Task: estimate the HSE06 on r2SCAN+rVV10 geometries result for AlN, layered hexagonal, buckling suppressed by constraint, Er dopant on 41.7% of cation sites (relaxed lattice parameters and positions (zero stress), one Al₂₈Er₂₀N₄₈ SQS, no configurational averaging) (remark: this method missed its lab check; 4f levels left out).
Answer: computed band gap (counting any defect levels) 2.38 eV